Computed values

the reaction Ru(Me-amd)2(CO)2* → Ru(CH3NC(CH3)NCH2)(Me-amd)(CO)2* + H* on Al-terminated RuAl(100) precovered with 2.5 CH3 per nm², 1.61 nm² cell, Me-amd: N,N'-dimethylacetamidinate / r2SCAN+rVV10//rev-vdW-DF2 (remark: the same calculation in rev-vdW-DF2 missed its lab check on clean surfaces' barriers; the barrier may be far too high, as the path may not begin at the reactant's lowest pose) / activation barrier from the adsorbed reactant 1.75 eV
reaction Ru(acac)3* → Ru(CH3C(O)CHC(CH2)O)(acac)2* + H* on Ru(10-15) precovered with 5.9 CO per nm², 1.69 nm² cell, acac: acetylacetonate / RPBE//rev-vdW-DF2 (remark: the reactant is unbound in this method, so this means little) / activation barrier from the adsorbed reactant 0.02 eV
the reaction Rh(acac)(CO)2* → Rh(acac)(CO)* + CO* on Rh(111) precovered with 7.6 CO per nm², 1.57 nm² cell, acac: acetylacetonate / optB88-vdW//rev-vdW-DF2 (remark: the same calculation in rev-vdW-DF2 missed its lab check on clean surfaces' barriers) / activation barrier from the adsorbed reactant 0.32 eV / energy of the transition state relative to the gas-phase reactant -2.23 eV / energy of the transition state less that on the clean surface, both relative to the gas 0.80 eV
bond-breaking step that turns adsorbed SiF2I into adsorbed SiFI plus fluorine adatom on Si/Ti-terminated Ti5Si3(0001) / RPBE//rev-vdW-DF2 (remark: the program warned about an electronic state; the barrier may be too low, as DFT didn't follow the whole path) / activation barrier from the adsorbed reactant 0.47 eV
reaction SiHCl3* → SiCl3* + H* on Ni/Si-terminated NiSi(111) with 1.9 dmap (1-dimethylamino-2-propoxide) per nm² preadsorbed, 1.54 nm² cell, dmap: 1-dimethylamino-2-propoxide / r2SCAN+rVV10//rev-vdW-DF2 (remark: the same calculation in rev-vdW-DF2 missed its lab check on clean surfaces' barriers; the layer has a lower arrangement that the search missed; the barrier may be too low, as DFT didn't follow the whole path) / activation barrier from the adsorbed reactant 0.45 eV / energy of the transition state relative to the gas-phase reactant 0.04 eV
elementary step Ta(N(CH3)2)5(NH3)(ads) → Ta(N(CH3)2)5(NH2)(ads) + H(ads) on N-terminated ε-TaN(10-11) / RPBE//rev-vdW-DF2 (remark: further bonds break past the saddle) / activation barrier from the adsorbed reactant 1.08 eV
reaction MoCp(CO)2(NO)* → MoCp(CO)2* + NO* on Mo(110) precovered with 9.1 CO per nm², surface cell area 1.75 nm² / RPBE//rev-vdW-DF2 (remark: an adsorbed state may be short-lived; the barrier may be too high, as the path starts above the reactants' lowest state; the saddle has no imaginary mode on a rigid slab; a lower path, on which other bonds change too, may exist) / activation barrier from the adsorbed reactant 1.89 eV
reaction Ni(cyclo[C(CHCH3)CHCHCHCH])(EtCp)* → Ni(EtCp)* + cyclo[C(CHCH3)CHCHCHCH]* on Al-terminated NiAl(100) / rev-vdW-DF2 (remark: this method missed its lab check; a bond is so stretched that an adsorbate may be little more than its pieces) / activation barrier from the adsorbed reactant 0.63 eV
HI* → H* + I* bond scission on Si-terminated NiSi2 (111) pre-covered with 6.9 I nm⁻², surface cell area 1.15 nm² / rev-vdW-DF2 (remark: this method missed its lab check on clean surfaces' barriers; an adsorbed state may be short-lived) / activation barrier from the adsorbed reactant 0.50 eV
elementary step CH3F* → CH3* + F* on the Si-terminated ZrSi2(021) surface, axes c < a < b / rev-vdW-DF2 (remark: this method missed its lab check; a structure isn't fully relaxed) / activation barrier from the adsorbed reactant 0.79 eV / energy of the transition state relative to the gas-phase reactant 0.49 eV
AlClI3* → AlI3* + Cl* step on Al-terminated D0₂₃-ZrAl3(110) / RPBE//rev-vdW-DF2 (remark: an earlier saddle may be higher) / activation barrier from the adsorbed reactant 0.90 eV
the reaction SiCl* → Cl* + Si* on Ru/Si-terminated CsCl-type RuSi(110) precovered with 14.4 Si per nm², 0.97 nm² cell / r2SCAN+rVV10//rev-vdW-DF2 (remark: the same calculation in rev-vdW-DF2 missed its lab check on clean surfaces' barriers; the surface itself rearranges; an adsorbed state may be short-lived; the barrier may be too high, as the path starts above the reactants' lowest state; the saddle has no imaginary mode on a rigid slab) / activation barrier from the adsorbed reactant 1.32 eV / reverse activation barrier from the separately adsorbed products 1.09 eV
reaction Mo((CH3)3CN)2(N(CH3)2)2* → Mo((CH3)3CN)2(CH3NCH2)(N(CH3)2)* + H* on Si-terminated tetragonal MoSi2(112) precovered with 2.4 N(CH3)2 per nm², surface cell area 1.65 nm² / r2SCAN+rVV10//rev-vdW-DF2 (remark: the same calculation in rev-vdW-DF2 missed its lab check on clean surfaces' barriers) / activation barrier from the adsorbed reactant 1.89 eV / energy of the transition state relative to the gas-phase reactant -0.78 eV
dissociation of SiH2Cl2* into SiH2Cl* and Cl* on the Si-terminated C54 TiSi2(111) surface precovered with 5.9 I atoms/nm², surface cell area 1.36 nm² / RPBE//rev-vdW-DF2 (remark: the surface itself rearranges; the layer rearranges into a lower form than its reference; the layer has a lower arrangement that the search missed; counts from the reactant's rearranged layer; the saddle is mainly another motion than the bond's breaking; the reactant is unbound in this method, so this means little) / activation barrier from the adsorbed reactant 1.92 eV
surface reaction CH3CH2OH_ads → CH2CH2OH_ads + H_ads on Ir(111) with 2.9 × 10¹⁴ cm⁻² of preadsorbed CH2CHCH2, surface cell area 1.03 nm² / rev-vdW-DF2 (remark: this method missed its lab check on clean surfaces' barriers) / activation barrier from the adsorbed reactant 0.84 eV / reverse activation barrier from the separately adsorbed products 0.94 eV
CH2CCHCCH2(ads) → CH2CCHCCH(ads) + H(ads) on Al/Cu-terminated η2-CuAl(001) in the b < c < a axis setting / r2SCAN+rVV10//rev-vdW-DF2 (remark: the same calculation in rev-vdW-DF2 missed its lab check) / activation barrier from the adsorbed reactant 1.62 eV
splitting of CHCCHCHCO* into co-products CHCHCCH* and CO* on the (111) face of platinum / r2SCAN+rVV10//rev-vdW-DF2 (remark: the same calculation in rev-vdW-DF2 missed its lab check) / activation barrier from the adsorbed reactant 0.79 eV
the reaction CF2CCHC(CF2)OH* → CF2CCHC(CF2)O* + H* on Al/Cu-terminated θ-CuAl2(101) / optB88-vdW//rev-vdW-DF2 (remark: the same calculation in rev-vdW-DF2 missed its lab check) / activation barrier from the adsorbed reactant 0.55 eV / energy of the transition state relative to the gas-phase reactant -1.88 eV
the reaction Ti(N(CH3)2)3(Cp)* → Ti(N(CH3)2)2(Cp)* + N(CH3)2* on N/Ti-terminated TiN(100) / optB88-vdW//rev-vdW-DF2 (remark: the same calculation in rev-vdW-DF2 missed its lab check) / activation barrier from the adsorbed reactant 1.24 eV
Si2H6* → SiH3SiH2* + H* on CoSi2(111), Si-terminated, 0.7 iPr-DAD nm⁻² precoverage, 1.49 nm² cell, iPr-dad: 1,4-diisopropyl-1,4-diazabutadiene / RPBE//rev-vdW-DF2 (remark: the reactant is unbound in this method, so this means little) / activation barrier from the adsorbed reactant 0.61 eV
reaction HfHCpCl* → HfHCl* + (Cp)* on Hf/N-terminated HfN(100) / r2SCAN+rVV10//rev-vdW-DF2 (remark: the same calculation in rev-vdW-DF2 missed its lab check; close to its periodic image, so may depend on the cell's size; a much lower path may exist; DFT didn't follow the whole path) / activation barrier from the adsorbed reactant 1.54 eV
the reaction SiH2I2* → SiH2I* + I* on Si-terminated NbSi2(10-12) precovered with 6.5 Br per nm², 1.53 nm² cell / optB88-vdW//rev-vdW-DF2 (remark: the same calculation in rev-vdW-DF2 missed its lab check on clean surfaces' barriers; the surface itself rearranges; the layer rearranges into a higher form than its reference, and a lower one may exist; the barrier may be too low, as DFT didn't follow the whole path) / activation barrier from the adsorbed reactant 1.69 eV / reverse activation barrier from the separately adsorbed products 1.36 eV / energy of the transition state relative to the gas-phase reactant 1.09 eV
Al(CH3)3* → Al(CH3)2* + CH3* on F-precovered (11.9 nm⁻²) Al/Rh-terminated RhAl(110), surface cell area 1.01 nm² / RPBE//rev-vdW-DF2 (remark: the surface itself rearranges; the layer rearranges into a lower form than its reference; an adsorbed state may be short-lived; it may split as it lands; the layer has a lower arrangement that the search missed; the saddle has no imaginary mode on a rigid slab; counts from the reactant's rearranged layer; may include a further rebuilding of the surface) / activation barrier from the adsorbed reactant 0.00 eV
surface reaction MoP(PF3)4(ads) → MoP(PF3)3(ads) + PF3(ads) on Mo/N-terminated β-Mo2N(001) / optB88-vdW//rev-vdW-DF2 (remark: the same calculation in rev-vdW-DF2 missed its lab check; a pose with a barely broken bond is lower; the barrier may be too low, as DFT didn't follow the whole path; an earlier saddle may be higher) / activation barrier from the adsorbed reactant 0.06 eV
the reaction AlH(CH3)2* → AlH(CH3)* + CH3* on Al-terminated Al3Ta(110) precovered with 7.2 Br per nm², 1.4 nm² cell / optB88-vdW//rev-vdW-DF2 (remark: the same calculation in rev-vdW-DF2 missed its lab check on clean surfaces' barriers; the surface itself rearranges; the layer rearranges into a lower form than its reference; the layer has a lower arrangement that the search missed; counts from the reactant's rearranged layer; the top may be too high, as its layer is in a higher form than the reactant's; may include a further rebuilding of the surface) / activation barrier from the adsorbed reactant 0.76 eV
CHNH(ads) → CNH(ads) + H(ads) on Al-terminated Ni2Al3(10-11) / optB88-vdW//rev-vdW-DF2 (remark: the same calculation in rev-vdW-DF2 missed its lab check) / activation barrier from the adsorbed reactant 2.04 eV
SiHC(CH3)(NCH3)2(ads) → SiC(CH3)(NCH3)2(ads) + H(ads) on the Ni(111) surface / rev-vdW-DF2 (remark: this method missed its lab check; the saddle is mainly another motion than the bond's breaking; further bonds break past the saddle) / activation barrier from the adsorbed reactant 0.09 eV
SiHCl3* dissociation into SiCl3* and H* on Si-terminated Mo3Si(110) with 8.9 preadsorbed Cl atoms per nm², surface cell area 1.35 nm² / RPBE//rev-vdW-DF2 (remark: the layer rearranges into a higher form than its reference, and a lower one may exist; DFT didn't follow the whole path; the reactant is unbound in this method, so this means little) / activation barrier from the adsorbed reactant 4.32 eV
reaction NiCp(NO)* → Ni(Cp)* + NO* on Ni-terminated δ-Ni2Si(100) (axes b < a < c) precovered with 3.8 Cl per nm², surface cell area 1.05 nm² / r2SCAN+rVV10//rev-vdW-DF2 (remark: the same calculation in rev-vdW-DF2 missed its lab check on clean surfaces' barriers; the layer rearranges into a higher form than its reference, and a lower one may exist; an adsorbate's ring lies on the surface, and has nearly left its metal) / activation barrier from the adsorbed reactant 0.63 eV
the reaction AlH(CH3)2* → AlH(CH3)* + CH3* on Al-terminated γ-TiAl(110) precovered with 4.4 N(CH3)2 per nm², 1.37 nm² cell / r2SCAN+rVV10//rev-vdW-DF2 (remark: the same calculation in rev-vdW-DF2 missed its lab check on clean surfaces' barriers; the layer rearranges into a higher form than its reference, and a lower one may exist; an adsorbed state may be short-lived; only an estimate, as no saddle converged; the slab's lower magnetic state isn't used; further bonds break past the saddle) / activation barrier from the adsorbed reactant 0.65 eV